DFT (PBEsol) run on Ce3Ga3Ge2O10S3 in P-62c finished: magnetic moment = 0.14 μB/atom
optB88-vdW run on platinum manganese in P4/mmm (remark: in its own antiferromagnetic order) finished: magnetic moment = 0.00 μB/atom
HSE06+D3 run on iron thiophosphate in C2/m (remark: D3 may have made this false; in its own antiferromagnetic order) finished: magnetic moment = 0.00 μB/atom
revTPSS run on CeRh3 in Pm-3m finished: magnetic moment = 0.00 μB/atom
r2SCAN meta-GGA run on FeSi-type cobalt monosilicide finished: magnetic moment = 0.00 μB/atom
r2SCANh run on strontium hexaferrite (SrM) finished: magnetic moment = 0.62 μB/atom [observed: saturation moment per atom = 0.625 μB]
r2SCAN+rVV10 run on perovskite samarium orthochromite (remark: in its own antiferromagnetic order; 4f moments left out) finished: magnetic moment = 0.00 μB/atom
r2SCAN+D4 run on tetragonal Fe2B in I4/mcm finished: magnetic moment = 1.53 μB/atom [observed: saturation moment per atom = 1.27 μB (extrapolated to 0 K)]